First-principles data

crystal	space group	system	measured	functional	remark	result
Ge2SSe	P2_1/m	two-dimensional structure, 1 layer	-	SCAN	doubtful: it includes the strain energy of another functional's geometry	ΔH_f -0.16 eV per atom
Hf3TiN4	Pmmm	point defect Nb_Hf (site 1 of 2), 1 in 12	-	PBEsol	-	electronic DOS in a window of about ±0.4 eV centered on the Fermi energy 0.328 states/eV per atom
SrCdAl2Sb	P3m1	-	-	PBE+rVV10L	-	electronic DOS in a window of about ±0.4 eV centered on the Fermi energy 0.315 states/eV per atom
CuAu-I ordered InGaAs2	-	-	-	PBEsol	-	a-axis lattice constant 4.145 Å; cell parameter along the c axis 5.913 Å; density 5.464 g/cm³; mean NN distance 2.514 Å; As–neighbour distance averaged over the 4 closest atoms 2.548 Å
CrTiHfN3	Imm2	-	-	MACE-MPA-0 (machine-learned potential)	-	mean atomic volume 10.0 Å³/atom
AlCl3	C2/m	sheet, 3 layers	-	PBE+D3(BJ)	-	harmonic average of the effective mass of holes over crystal directions 1.860 m_e
SnGe4SeTe4	R3m	(11-20) surface, 6.3 Å film	-	TPSS	doubtful: it includes the strain energy of another functional's geometry	surface formation energy 0.34 J/m^2
LuOF	R-3m	(0001) surface, 12.4 Å film	-	PBEsol	-	calculated energy gap 4.44 eV
Lu2Si4TaNbO16	P-4m2	-	-	PBE	-	a-axis lattice constant 6.656 Å; cell parameter along the c axis 5.971 Å
Al5Sb2As3	Cm	-	-	r2SCAN	doubtful: it includes the strain energy of another functional's geometry	ΔH_f -0.45 eV per atom
HfZrC2	R-3m	(11-20) surface, 6.6 Å film	-	PBE	-	mean NN distance 2.170 Å; film thickness (nucleus to nucleus) 4.729 Å; closest atom–atom distance 2.152 Å
Bi2InSbS6	Cm	-	-	r2SCAN+D3(BJ)	doubtful: the cell and its end members may not have kept one structure	mixing energy relative to BiSbS3 and BiInS3 in the Cm structure -10.44 meV atom⁻¹
Ba2ZnSb2	C2/c	-	-	PBEsol	-	a-axis lattice constant 9.930 Å; lattice parameter b 14.05 Å; cell parameter along the c axis 6.910 Å
Na2CdSnS4	I-42m	(001) surface, 13.1 Å film	-	HSE06@PBE	-	calculated minimum direct band gap 1.590 eV
Be3CdS3Se	R3m	(11-20) surface, 9.0 Å film	-	PBEsol	-	surface formation energy 0.24 J/m^2
NiPtO4	P2/m	-	-	rev-vdW-DF2	-	ΔH_f -0.71 eV per atom
Ge3Si6C	Cm	(010) surface, 3.8 Å film	-	PBE	-	valence band maximum below the vacuum level 5.03 eV
Ca4Bi2O	I4/mmm	(100) surface, 9.4 Å film	-	HSE06@PBE	-	electron affinity (EA) 2.62 eV
LiGaSe2	R3m	(11-20) surface, 4.1 Å film	-	PBE	-	valence band maximum below the vacuum level 6.27 eV
GeSiO4	P21/c	(010) surface, 6.5 Å film	-	PBEsol	-	electron affinity (EA) 5.46 eV
GaAl2N3	Imm2	(010) surface, 18.7 Å film	-	HSE06@PBE	-	electron affinity (EA) 2.90 eV
vulcanite (CuTe)	-	point defect O_i (q = 0), 32-atom cell, Cu-rich	-	MACE-MPA-0 (machine-learned potential)	doubtful: it includes the strain energy of another functional's geometry	formation energy -0.05 eV
Bi3SbTe6	Cm	two-dimensional structure, 3 layers	-	PBE0@PBE	doubtful	valence band maximum below the vacuum level 5.44 eV
NiSi2	Fm-3m	(111) surface, 18.7 Å film	NiSi2 (Fm-3m): work function 5.03 eV	PBEsol	-	workfunction 4.58 eV
Ta2NbN3	Amm2	point defect C_N (next to 4 Nb and 2 Ta), 1 in 15	-	PBEsol	doubtful	electronic DOS in a window of about ±0.4 eV centered on the Fermi energy 0.172 states/eV per atom
In3GaO6	R3	neutral Cu interstitial, 40-atom cell	-	PBE	-	largest atomic shift in the host crystal 0.332 Å
P-AuBr	-	two-dimensional structure, 3 layers	-	PBE+D3	doubtful	harmonic average of the effective mass of holes over crystal directions 0.701 m_e
Zr2WMoAl12	Pmmm	-	-	MACE-MPA-0 (machine-learned potential)	-	mean atomic volume 15.8 Å³/atom
Cs2SnBrI5	I4mm	Nb substituting for Sn, 1 in 4	-	r2SCAN	-	a-axis lattice constant 8.330 Å; cell parameter along the c axis 11.54 Å; average distance from the dopant site to its 6 nearest neighbors 2.779 Å; volumetric strain based on volume per atom -0.838 %
Ga2AlSb3	I-4m2	(100) surface, 4.4 Å film	-	PBE+D4	-	calculated minimum direct band gap 1.061 eV
4H-CdI2	P6_3mc	point defect S_I (site 1 of 2), 1 in 16	-	HSE06	doubtful	net spin magnetic moment per cell 1 μB
PtNiTe2	R3m	(11-20) surface, 7.8 Å film	-	PBE	-	calculated energy gap 0.00 eV